| crystal | space group | case | functional | remark | net magnetic moment μ [μB per atom] |
|---|---|---|---|---|---|
| CsCrSe2 | R-3m | (11-20) surface, 9.6 Å film | EV93 | - | 0.8 |
| Ni2PtF8 (100) | C2/m, No. 12 | t_film = 9.2 Å | HISS | not the ground state | 0.4 |
| Yb2GdIn3 | P-3m1, No. 164 | - | HSE03 | - | 1.2 |
| KLiRhF6 (11-20) | P312, No. 149 | t_film = 7.8 Å | HSE06 | - | 0.1 |
| RhCo4 | R-3m | (10-11) surface, 4.4 Å film | optB88-vdW | - | 1.6 |
| FeCo2B4 | Immm, No. 71 | - | HISS | - | 0.6 |
| BaRuO4 | I41/a, No. 88 | - | AM05 | not the ground state | 0.3 |
| FeIr2Rh (110) | Pmm2, No. 25 | t_film = 6.5 Å | PBEsol | not the ground state | 0.6 |
| IrCo5 (10-10) | P-62m, No. 189 | t_film = 11.3 Å | PBEsol | - | 1.5 |
| Fe6CoPt2Ni | P4mm | - | r2SCAN | - | 2.1 |
| ErAu4 | I4/m, No. 87 | - | r2SCAN | - | 0.6 |
| NiGeO3 | R-3 | (11-20) surface, 4.9 Å film | HSE06 | - | 0.4 |
| TiMn2Ga3 | - | film, in (100) orientation,, ~8 Å thick ({110} of the parent tetragonal lattice), outermost Ga replaced by Al | PBEsol | - | 0.7 |
| MnIr3Al2 (10-10) | P-3m1, No. 164 | t_film = 11.0 Å | HSE06 | - | 0.7 |
| CrSCl | P3m1 | - | LDA | - | 1.0 |
| Co3AuSn2 | P-3m1, No. 164 | - | PBEsol+SOC | - | 0.3 |